First-principles data

Within HSE06 hybrid DFT, Ta8Ge in I4/mmm, #139 (lattice fixed to that of Ta8In) is found to have a density of states N(E) averaged over approximately EF ± 0.2 eV of 0.734 states/eV per atom.

Ta5Ru in C2/m, #12 (-1.5% equibiaxial strain in (001)) was studied in r2SCAN meta-GGA, where its density of states N(E) averaged over approximately EF ± 0.2 eV equals 0.696 states/eV per atom, its elastic strain energy equals 9.117 meV atom⁻¹ and its mean in-plane normal stress in the tension-positive convention equals -5.522 GPa.

Within r2SCAN+SOC, Cu2In3Sn2 in C2/m, #12 is found to have a density of states N(E) averaged over approximately EF ± 0.2 eV of 0.393 states/eV per atom.

Within r2SCAN meta-GGA, AgCu4NiSn2 in Pmm2 (-2% uniaxial strain along [010]) is found to have a density of states N(E) averaged over approximately EF ± 0.2 eV of 0.333 states/eV per atom, an elastic strain energy of 2.109 meV atom⁻¹ and an axial stress under uniaxial loading (tensile positive) of -2.429 GPa.